PtPd2Ag3 [P-3m1, trigonal], neutral antisite Ag on the Pt sublattice, simulation box of 36 atoms by r2SCAN → density of states within about 0.4 eV of the Fermi energy 0.552 states/eV per atom
Ta4CoAl [P4/mcc, tetragonal], neutral interstitial O atom, simulation box of 24 atoms by HSEsol → density of states within about 0.4 eV of the Fermi energy 0.554 states/eV per atom
SnW2MoS8 [Pmm2] by BEEF-vdW → density of states within about 0.4 eV of the Fermi energy 0.207 states/eV per atom
CoNi3Cu2Al6 [Amm2, orthorhombic], neutral Cu vacancy defect (14-fold site), simulation box of 24 atoms by LDA → density of states within about 0.4 eV of the Fermi energy 0.422 states/eV per atom
AuCu2GeTe4 [I-42m, tetragonal], neutral Cu vacancy defect, simulation box of 32 atoms by LDA → density of states within about 0.4 eV of the Fermi energy 0.502 states/eV per atom
Sr3Ag2Zn2P4 [P-3m1, trigonal] by optPBE-vdW → density of states within about 0.4 eV of the Fermi energy 0.121 states/eV per atom
In2Al2N3P [Pm], As substituting for N (site 1 of 3), 1 in 12 by HISS → density of states within about 0.4 eV of the Fermi energy 0.005 states/eV per atom
RhZn2Ga [P4/mmm, tetragonal] by r2SCAN → density of states within about 0.4 eV of the Fermi energy 0.373 states/eV per atom
Ni4Ag3In3 [P-3m1], Pb substituting for In (11-fold site), 1 in 9 by HSE06 → density of states within about 0.4 eV of the Fermi energy 0.381 states/eV per atom
Ti2AlC MAX phase [P63/mmc, hexagonal], N-for-C substitution, sublattice concentration 1/8 by vdW-DF2 → density of states within about 0.4 eV of the Fermi energy 0.413 states/eV per atom
Ca6ZnGa [I4/mmm], neutral Zn vacancy, 32-atom cell by HSE12s → density of states within about 0.4 eV of the Fermi energy 0.688 states/eV per atom
TaFe2Ni9 [P4/mmm], neutral Ni vacancy (site 2 of 4), 48-atom cell by r2SCAN+rVV10 → density of states within about 0.4 eV of the Fermi energy 0.530 states/eV per atom, spin polarization near the Fermi level -47.25 %, net spin magnetic moment per cell 41.03 Bohr magnetons, maximum site-projected spin moment 3.323 Bohr magnetons